We ran WC on RhNi7 (space group Fm-3m) and found that its density of states within about 0.2 eV of the Fermi level is 1.665 states/eV per atom, its spin polarisation near the Fermi level is -64.02 % and its largest spin moment on one atom is 0.802 μB. We ran r²SCAN on W3ReO12 (space group Cm) and found that its mean distance from the Re site to its 3 nearest neighbours is 1.832 Å. We ran LAK on HgMg3S3Te (space group R3m) (remark: doubtful: it includes the strain energy of another functional's geometry) and found that its formation energy is -1.14 eV/atom. We ran SevenNet-l3i5 (machine-learned potential) on NaRhCl6 (space group R-3) and found that its shear modulus (Hill average) is 3.61 GPa, its Young's modulus (Hill average) is 9.69 GPa, its elastic constant C11 is 14.75 GPa, its elastic constant C12 is 5.48 GPa, its elastic constant C13 is 8.51 GPa and its elastic constant C33 is 19.48 GPa.